Computed values

Calculations on Au_Al in zinc-blende AlP (F4̄3m) with r2SCAN (remark: this charge state isn't settled) yield a distance between Au and its nearest neighbor P in the +1 charge state of 2.39 Å, a displacement of Au from the lattice site in charge state +1 of 0.13 Å, a distance between Au and its nearest neighbor P in the 0 charge state of 2.40 Å and a displacement of Au from the lattice site in charge state 0 of 0.17 Å. Calculations on Au_Ga in zinc-blende GaP with HSE06 (remark: this charge state isn't settled) yield a distance between Au and its nearest neighbor P in the +1 charge state of 2.36 Å and a displacement of Au from the lattice site in charge state +1 of 0.12 Å.